We ran transition-state theory on HSE06-D3(BJ)//r2SCAN+rVV10 on the reaction C4H7O2* + H* → C3H8 + CO2* at a full inhibitor layer of butanoic acid (bound by nPrCOOH + OH* → C4H7O2* + H2O; 5.0 per nm²) on amorphous HfO2 with 6.7 OH/nm² (surface cell area 1.19 nm²) (remark: r2SCAN+rVV10 missed its lab check on layers' densities and losses; a product that is written as adsorbed lies loose; one patch of a glass that a learned potential made; other bonds change too; the loss may only thin the layer; with estimated vibrations) and found that its base-10 logarithm of the per-site net rate in s⁻¹ at 150 °C, assuming no competing reactions is -25.8, its base-10 logarithm of the per-site net rate in s⁻¹ at 250 °C, assuming no competing reactions is -18.3, its base-10 logarithm of the per-site net rate in s⁻¹ at 350 °C, assuming no competing reactions is -13.2 and its base-10 logarithm of the per-site net rate in s⁻¹ at 450 °C, assuming no competing reactions is -9.5.
We ran transition-state theory on rev-vdW-DF2//r2SCAN+rVV10 on the reaction [C6H6N]* + Ru(tmm)(CO)3 → [C6H6N]Ru(tmm)(CO)2* + CO (Ru(tmm)(CO)3 = tricarbonyl(trimethylenemethane)ruthenium) at a full inhibitor layer of aniline (bound by aniline + OH* → C6H6N* + H2O; 4.5 per nm²) on amorphous Al2O3 with 7.2 OH/nm² (1.11 nm² supercell, gas pressure 10 Pa) (remark: not checked against measurements; from a constrained structure, not a true saddle; one patch of a glass that a learned potential made; the final products' energy is unknown; the slab has a lower form; with estimated vibrations) and found that its base-10 logarithm of the per-site net rate in s⁻¹ at 150 °C, assuming no competing reactions is -83.1, its base-10 logarithm of the per-site net rate in s⁻¹ at 250 °C, assuming no competing reactions is -67.6 and its base-10 logarithm of the per-site net rate in s⁻¹ at 350 °C, assuming no competing reactions is -57.0.
We ran transition-state theory on HSE06-D3(BJ)//r2SCAN+rVV10 on the reaction MoF6 → MoF5* + F* at a full inhibitor layer of (dimethylamino)trimethylsilane (bound by SiMe3(NMe2) + H* → SiC3H9* + C2H7N; 2.8 per nm²), less one molecule per cell, on amorphous SiO2 with 4.1 OH per nm² (1.45 nm² cell, gas at 10 Pa) (remark: not checked against measurements; an unconfirmed saddle; one patch of a glass that a learned potential made; the product can fall back, so it assumes a further step that takes 1 s; the slab has a lower form; with estimated vibrations) and found that its base-10 logarithm of the per-site net rate in s⁻¹ at 250 °C, assuming no competing reactions is -7.1, its base-10 logarithm of the per-site net rate in s⁻¹ at 400 °C, assuming no competing reactions is -8.5 and its base-10 logarithm of the per-site net rate in s⁻¹ at 550 °C, assuming no competing reactions is -9.4.
When the reaction HfCp(NMe2)3 → C11H22HfN3* + H* (by C-H scission; HfCp(NMe2)3 = (cyclopentadienyl)tris(dimethylamido)hafnium) at a full inhibitor layer of hexanethiol (bound by HexSH → C6H13S* + ½ H2; 6.1 per nm²), less one molecule per cell, on clean (111) facet of Cu (1.48 nm² supercell, gas pressure 10 Pa) is calculated with transition-state theory on rev-vdW-DF2//r2SCAN+rVV10 (remark: not checked against measurements; a lower path may exist; a surface atom is drawn up, over an unknown barrier; from a constrained structure, not a true saddle; the final products' energy is unknown; with estimated vibrations), the base-10 logarithm of the per-site net rate in s⁻¹ at 150 °C, assuming no competing reactions is -41.9, the base-10 logarithm of the per-site net rate in s⁻¹ at 250 °C, assuming no competing reactions is -34.4 and the base-10 logarithm of the per-site net rate in s⁻¹ at 350 °C, assuming no competing reactions is -29.3.
We ran transition-state theory on ωB97M-V//r2SCAN+rVV10 on the reaction Ru(tmm)(CO)3 → Ru(tmm)(CO)2* + CO (Ru(tmm)(CO)3 = tricarbonyl(trimethylenemethane)ruthenium) at a full inhibitor layer of dichlorodimethylsilane (bound by SiMe2Cl2 + H* → SiC2H6Cl* + HCl; 2.6 per nm²), less one molecule per cell, on amorphous Si3N4 with 4.3 NH2 and 4.3 NH per nm² (1.16 nm² cell, gas at 10 Pa) (remark: not checked against measurements; an unconfirmed saddle; its edge-sharing tetrahedra may be unusually reactive; one patch of a glass that a learned potential made; the slab has a lower form; with estimated vibrations) and found that its base-10 logarithm of the per-site net rate in s⁻¹ at 150 °C, assuming no competing reactions is -13.8, its base-10 logarithm of the per-site net rate in s⁻¹ at 250 °C, assuming no competing reactions is -11.2 and its base-10 logarithm of the per-site net rate in s⁻¹ at 350 °C, assuming no competing reactions is -9.4.
We ran transition-state theory on optB88-vdW//r2SCAN+rVV10 on the reaction Ru(tmm)(CO)3 → C7H5O3Ru* + H* (by C-H scission; Ru(tmm)(CO)3 = tricarbonyl(trimethylenemethane)ruthenium) at a full inhibitor layer of butanal (bound by butanal → C4H7O* + ½ H2; 3.8 per nm²), less one molecule per cell, on clean (0001) facet of Ru (1.57 nm² supercell, gas pressure 10 Pa) (remark: not checked against measurements; an unconfirmed saddle; assumes that the H is carried off; the inhibitors move aside, over an unknown barrier; with estimated vibrations) and found that its base-10 logarithm of the per-site net rate in s⁻¹ at 150 °C, assuming no competing reactions is 0.0, its base-10 logarithm of the per-site net rate in s⁻¹ at 250 °C, assuming no competing reactions is -0.3 and its base-10 logarithm of the per-site net rate in s⁻¹ at 350 °C, assuming no competing reactions is -0.4.
We ran transition-state theory on r2SCAN+rVV10 on the reaction Hf(NEtMe)4 → Hf(NEtMe)3* + NEtMe* (Hf(NEtMe)4 = tetrakis(ethylmethylamido)hafnium) at a full inhibitor layer of acetic acid (bound by AcOH → C2H3O2* + ½ H2; 7.4 per nm²), less one molecule per cell, on clean (110) facet of W (1.48 nm² supercell, gas pressure 10 Pa) (remark: not checked against measurements; from a constrained structure, not a true saddle; the final products' energy is unknown; the inhibitors move aside, over an unknown barrier; with estimated vibrations) and found that its base-10 logarithm of the per-site net rate in s⁻¹ at 150 °C, assuming no competing reactions is -57.0, its base-10 logarithm of the per-site net rate in s⁻¹ at 250 °C, assuming no competing reactions is -47.4 and its base-10 logarithm of the per-site net rate in s⁻¹ at 350 °C, assuming no competing reactions is -40.9.